DFT results

1. oxygen vacancy in low-density amorphous InGaZnO4 (5.24 g/cm³), structure 8, 168 atoms per cell, EF = EC, μ = ½E(O2): HSE06 hybrid DFT (remark: a learned potential made the glass; not checked against measurements) E_form,min + E_mig (long-range), charge +2 4.24 eV